Computed values

## Sr₂Cu₄GeAs₃ (P-4m2), neutral As self-interstitial, 30-atom cell, from the pure elements
HSE06 results
remark: doubtful: it includes the strain energy of another functional's geometry
formation energy: 3.27 eV

## Li₂ScMnSe₄ (P2/m), neutral vacancy on the Sc sublattice, 32-atom cell, from the pure elements
HSE06 results
remark: doubtful: it includes the strain energy of another functional's geometry
formation energy: 7.98 eV

## WMoRu₅Co (Amm2), neutral W-on-Co antisite, 32-atom cell, from the pure elements
r²SCAN results
formation energy: 0.70 eV

## HfPtGe (Pnma), neutral Hf-on-Pt antisite, 24-atom cell, from the pure elements
rev-vdW-DF2 results
remark: doubtful: it includes the strain energy of another functional's geometry
formation energy: 1.88 eV

## ZnNi₂Se₄ (I4₁/amd), neutral Zn self-interstitial, 28-atom cell, from the pure elements
r²SCAN+rVV10 results
remark: doubtful: a label or description may not fit the structure that was computed
formation energy: 0.09 eV

## InGa₂P₂Sb (Cm), neutral P-on-In antisite, 36-atom cell, from the pure elements
PET-OMat-S (machine-learned potential) results
formation energy: 2.04 eV

## Sr₆NbO₈ (Fm-3m), neutral vacancy on the O sublattice (5-fold site), 30-atom cell, from the pure elements
LAK results
remark: doubtful: it includes the strain energy of another functional's geometry
formation energy: 6.54 eV

## Sn₃Ge₂Si₂ (P1), neutral vacancy on the Ge sublattice (site 2 of 4), 28-atom cell, from the pure elements
optPBE-vdW results
remark: doubtful: it includes the strain energy of another functional's geometry
formation energy: 0.40 eV

## CaMn4Al8 (Immm), neutral Al vacancy (12-fold site), 26-atom cell, from the pure elements
MACE-MPA-0 (machine-learned potential) results
formation energy: 2.21 eV

## Ti₄Nb₃Pt₂ (P-3m1), neutral H interstitial, 36-atom cell, from the pure elements
r²SCAN results
formation energy: -0.30 eV

## SrCaAg₂As₂ (P-3m1), neutral As self-interstitial, 24-atom cell, from the pure elements
SevenNet-l3i5 (machine-learned potential) results
formation energy: 1.10 eV

## K₃BiAs₆Se₁₂ (P-3), neutral Se-on-As antisite, 44-atom cell, from the pure elements
PBEsol results
formation energy: 1.18 eV

## Rh₃PtGa₂ (P2/m), neutral O interstitial, 24-atom cell, from the pure elements
optB86b-vdW results
remark: doubtful: it includes the strain energy of another functional's geometry
formation energy: 0.68 eV

## V₃Pt₄Ni (Pmmm), neutral vanadium-on-Ni antisite, 32-atom cell, from the pure elements
r²SCAN results
formation energy: -0.89 eV

## NiSn₂ (Fm-3m), neutral Sn-on-Ni antisite, 24-atom cell, Sn-rich
optB88-vdW results
remark: doubtful
formation energy: 2.03 eV

## MgZn3Se4 (P-43m), neutral Se vacancy, 32-atom cell, from the pure elements
LDA results
remark: doubtful: it includes the strain energy of another functional's geometry
formation energy: 4.28 eV

## Ca₃Pd₂ (P4/mbm), neutral vacancy on the Pd sublattice, 30-atom cell, Ca-rich
PBEsol results
formation energy: -0.03 eV

## Ba₄ScNb₃O₁₂ (Im-3m), neutral vacancy on the Nb sublattice, 40-atom cell, from the pure elements
PBEsol results
formation energy: 6.29 eV

## TiNbMo₂Al₁₂ (I4/mmm), neutral N interstitial, 32-atom cell, from the pure elements
revTPSS results
remark: doubtful: it includes the strain energy of another functional's geometry
formation energy: 0.09 eV

## Ta₂CoAl₃ (P6₃/mmc), neutral O interstitial, 36-atom cell, from the pure elements
optPBE-vdW results
remark: doubtful: it includes the strain energy of another functional's geometry
formation energy: -1.60 eV

## Ca₂PtAl₃ (R-3m), neutral Ca-on-Al antisite, 24-atom cell, from the pure elements
r²SCAN+SOC results
formation energy: 1.97 eV

## TaNbAsP (Cc), neutral vacancy on the Ta sublattice (site 2 of 2), 32-atom cell, from the pure elements
r²SCAN+rVV10 results
formation energy: 3.92 eV

## Y₈Pt₃PSe₄ (R-3m), neutral Pt self-interstitial, 32-atom cell, from the pure elements
HSE06 results
remark: doubtful: it includes the strain energy of another functional's geometry
formation energy: 0.65 eV

## Ga₂Al₂PAs₃ (Cm), neutral vacancy on the Al sublattice (next to 2 As and 2 P), 32-atom cell, from the pure elements
r²SCAN results
remark: doubtful: a missing or small moment may come from starting with too little spin, or none
formation energy: 4.82 eV

## Sc₂GeSe (R-3m), neutral B interstitial, 28-atom cell, from the pure elements
LDA results
remark: doubtful: it includes the strain energy of another functional's geometry
formation energy: 0.61 eV

## Pt2Ni2GeSi (P4mm), neutral Ni-on-Pt antisite (next to 1 Ge, 4 Ni, 4 Pt and 4 Si), 24-atom cell, from the pure elements
mBEEF results
remark: doubtful: it includes the strain energy of another functional's geometry
formation energy: 0.67 eV

## PBr₅ (phosphorus(V) bromide) (Pbcm), neutral vacancy on the Br sublattice (site 1 of 4), 48-atom cell, Br-rich
TM results
remark: doubtful: it includes the strain energy of another functional's geometry
formation energy: 1.73 eV

## LaRhPdSbAs (P4/nmm), neutral C interstitial, 30-atom cell, from the pure elements
PET-OMAD-S (machine-learned potential) results
formation energy: 2.76 eV

## CsRb₃Cd₂Sn₂ (Pm), neutral Cs-on-Rb antisite (site 1 of 3), 32-atom cell, from the pure elements
MACE-MPA-0 (machine-learned potential) results
formation energy: 0.01 eV

## Hf₃Rh₂In₃ (P31m), neutral vacancy on the In sublattice, 48-atom cell, from the pure elements
r²SCAN+SOC results
remark: doubtful: it includes the strain energy of another functional's geometry
formation energy: 2.29 eV

## LuSi₂TaO₈ (I-4m2), neutral vacancy on the Si sublattice (site 2 of 2), 36-atom cell, from the pure elements
LDA results
remark: doubtful: it includes the strain energy of another functional's geometry
formation energy: 11.94 eV

## Ru₂RhCoAl₄ (R-3m), neutral vacancy on the Co sublattice, 32-atom cell, from the pure elements
r²SCAN results
formation energy: 1.80 eV